Computed values

Pt3SeS5, sheet by HISS (remark: doubtful) => ionization potential (IP) 7.01 eV
BSeS [P-1] by rVV10 => CBM effective mass 1.74 m₀
MgAg3Zn3 [P63/m], (10-10) surface, 13.0 Å film by HSE06 (remark: doubtful: it includes the strain energy of another functional's geometry) => surface energy σ 0.96 J/m2
TaW3S2Se6 [Pmm2], neutral antisite W on the S sublattice, 24-atom supercell by HSE12 => DOS near EF (about ±0.4 eV) 0.017 states/eV per atom
Sc4Pt3Ag [R-3m], Sc-site W (8-fold site), site fraction 1/16 by PBEsol => substitution energy E_sub 3.20 eV
V12Al3Sn [Fm-3] by HSE06 (remark: doubtful: the cell and its end members may not have kept one structure) => V3Sn–V3Al mixing energy (Pm-3n endmembers as reference) 13.92 meV atom⁻¹
HfCoSi [Pnma], Co-site Pd, site fraction 1/8 by r²SCAN+rVV10 => DOS near EF (about ±0.4 eV) 0.638 states/eV per atom
Cd4MgZnS6 [P1] by r²SCANh => calculated electronic band gap 2.62 eV
Ta3Mo2 [R-3m], neutral Ta vacancy (next to 6 Mo and 8 Ta), 35-atom cell, Ta-rich by HSE06 (remark: doubtful: it includes the strain energy of another functional's geometry) => energy of formation 5.84 eV
Sc4GaAl2N7 [Cm], Sc-site Ti (site 3 of 4), site fraction 1/12 by r²SCAN => substitution energy E_sub 0.70 eV
pyrite-type ruthenium oxide, Ru-site Ni, site fraction 1/16 by PBEsol => substitution energy E_sub 0.95 eV
Nb4WSi3 [I4/mcm] by HISS => DOS near EF (about ±0.4 eV) 0.431 states/eV per atom